Simulation summary

Compound & Space group & Functional & Remark & Highest phonon wavenumber at q = 0 (without LO–TO splitting) [cm-1] \\
\hline
Rb2Te (rubidium telluride) & P63/mmc, No. 194 & r2SCAN+rVV10 & without LO-TO splitting & 112 \\